At the r²SCAN level, the (001) orthorhombic CoZrGe surface (space group Pnma) (film thickness 10.7 Å) shows an average nearest-neighbor distance of 2.474 Å, a z_max − z_min of the slab's atomic positions of 9.422 Å and a minimum atomic pair distance r_min of 2.299 Å.
According to r²SCAN, the (001) surface of Fe4Co3 (space group I4/mmm) (9.8 Å film) has an average nearest-neighbor distance of 2.438 Å, a z_max − z_min of the slab's atomic positions of 8.434 Å and a minimum atomic pair distance r_min of 2.423 Å.
According to r²SCAN, the (110) orthorhombic AgAuSr surface (space group Pnma) (film thickness 4.0 Å) has an average nearest-neighbor distance of 2.908 Å, a z_max − z_min of the slab's atomic positions of 2.803 Å and a minimum atomic pair distance r_min of 2.787 Å.
According to r²SCAN, the (110) surface of Pt5PdCu4 (space group P4/mmm) (5.8 Å film) has an average nearest-neighbor distance of 2.616 Å, a z_max − z_min of the slab's atomic positions of 3.970 Å and a minimum atomic pair distance r_min of 2.573 Å.
According to r²SCAN, the (11-20) rhombohedral Sc2TeS surface (space group R3m) (film thickness 7.5 Å) has an average nearest-neighbor distance of 2.580 Å, a z_max − z_min of the slab's atomic positions of 6.559 Å and a minimum atomic pair distance r_min of 2.449 Å.
At the r²SCAN level, the (110) monoclinic Zr2Hf3N4 surface (space group C2/m) (film thickness 9.0 Å) shows an average nearest-neighbor distance of 2.136 Å, a z_max − z_min of the slab's atomic positions of 8.315 Å and a minimum atomic pair distance r_min of 1.991 Å.
According to GGA-PBEsol, a (110) slab of GaMg4Ba5 (thickness ≈ 9 Å, indexed as {110} in the underlying cubic cell, Sn substituted for the outermost Ga) has an average nearest-neighbor distance of 3.551 Å, a distance between the outermost atomic planes of 6.154 Å and a nearest-neighbour distance from a substitution site to the rest of the slab of 3.459 Å.
At the r²SCAN level, the (101) surface of MoCr8 (space group I4/mmm) (8.1 Å film) shows an average nearest-neighbor distance of 2.312 Å, a z_max − z_min of the slab's atomic positions of 6.915 Å and a minimum atomic pair distance r_min of 2.185 Å.
At the r²SCAN level, the (001) cubic GaAuBa surface (space group P213) (film thickness 6.9 Å) shows an average nearest-neighbor distance of 2.737 Å, a z_max − z_min of the slab's atomic positions of 5.250 Å and a minimum atomic pair distance r_min of 2.489 Å.
At the r²SCAN level, the (100) surface of ZrAu2Al2 (space group P4/nmm) (8.1 Å film) shows an average nearest-neighbor distance of 2.613 Å, a z_max − z_min of the slab's atomic positions of 6.564 Å and a minimum atomic pair distance r_min of 2.404 Å.
At the r²SCAN level, the (10-10) surface of Sc3Rh4Cu (space group R-3m) (3.8 Å film) shows an average nearest-neighbor distance of 2.502 Å, a z_max − z_min of the slab's atomic positions of 3.114 Å and a minimum atomic pair distance r_min of 2.331 Å.
According to GGA-PBEsol, the (010) monoclinic AgLa2Si2 surface (space group C2/m) (film thickness 4.4 Å) has an average nearest-neighbor distance of 2.620 Å, a z_max − z_min of the slab's atomic positions of 2.847 Å and a minimum atomic pair distance r_min of 2.345 Å.
According to r²SCAN, the (110) tetragonal Sc3BC3 surface (space group P4/mmm) (film thickness 11.7 Å) has an average nearest-neighbor distance of 1.876 Å, a z_max − z_min of the slab's atomic positions of 9.611 Å and a minimum atomic pair distance r_min of 1.450 Å.
At the GGA-PBEsol level, the (010) monoclinic ZrHfO4 surface (space group Pc) (film thickness 15.1 Å) shows an average nearest-neighbor distance of 2.058 Å, a z_max − z_min of the slab's atomic positions of 14.29 Å and a minimum atomic pair distance r_min of 1.959 Å.
At the r²SCAN level, the (110) monoclinic Ru5Nb2Ti3 surface (space group P2/m) (film thickness 8.4 Å) shows an average nearest-neighbor distance of 2.523 Å, a z_max − z_min of the slab's atomic positions of 7.508 Å and a minimum atomic pair distance r_min of 2.428 Å.
At the r²SCAN level, the (100) surface of TiTa (space group P4/nmm) (11.4 Å film) shows an average nearest-neighbor distance of 2.774 Å, a z_max − z_min of the slab's atomic positions of 9.690 Å and a minimum atomic pair distance r_min of 2.721 Å.
According to r²SCAN, the (010) monoclinic LaCa5N4 surface (space group C2/m) (film thickness 5.4 Å) has an average nearest-neighbor distance of 2.301 Å, a z_max − z_min of the slab's atomic positions of 5.104 Å and a minimum atomic pair distance r_min of 2.230 Å.
According to r²SCAN, the (110) tetragonal Cu2RhMg3 surface (space group P4/mmm) (film thickness 11.1 Å) has an average nearest-neighbor distance of 2.644 Å, a z_max − z_min of the slab's atomic positions of 9.055 Å and a minimum atomic pair distance r_min of 2.584 Å.
According to r²SCAN, the (100) orthorhombic PtRb2Te2 surface (space group Immm) (film thickness 10.0 Å) has an average nearest-neighbor distance of 2.970 Å, a z_max − z_min of the slab's atomic positions of 8.267 Å and a minimum atomic pair distance r_min of 2.523 Å.
At the r²SCAN level, the (010) monoclinic NiTa2Ge surface (space group P21/m) (film thickness 5.4 Å) shows an average nearest-neighbor distance of 2.468 Å, a z_max − z_min of the slab's atomic positions of 4.524 Å and a minimum atomic pair distance r_min of 2.402 Å.
According to GGA-PBEsol, the (100) Z-phase CrTaN surface (space group P4/nmm) (film thickness 6.0 Å) has an average nearest-neighbor distance of 2.021 Å, a z_max − z_min of the slab's atomic positions of 4.593 Å and a minimum atomic pair distance r_min of 1.962 Å.
According to GGA-PBEsol, the (110) cubic PbSe2 surface (space group Pa-3) (film thickness 7.6 Å) has an average nearest-neighbor distance of 2.542 Å, a z_max − z_min of the slab's atomic positions of 6.414 Å and a minimum atomic pair distance r_min of 2.319 Å.
At the r²SCAN level, the (001) surface of LaRhGe (space group C2/m) (5.2 Å film) shows an average nearest-neighbor distance of 2.481 Å, a z_max − z_min of the slab's atomic positions of 3.106 Å and a minimum atomic pair distance r_min of 2.455 Å.
According to r²SCAN, the (0001) rhombohedral Bi6AuPd3Sb2 surface (space group R-3) (film thickness 4.0 Å) has an average nearest-neighbor distance of 2.855 Å, a z_max − z_min of the slab's atomic positions of 1.879 Å and a minimum atomic pair distance r_min of 2.845 Å.